Calculated properties

Task: estimate the r2SCAN+D3(BJ) result for P incorporated on the S sublattice (P_S) in Mo2SSe3 (P3m1) (1-in-4 replacement).
Answer: a-axis lattice constant 3.283 Å, cell length c 12.63 Å, average bond length at the dopant site (3 nearest neighbors) 2.407 Å and volume change per atom -0.757 %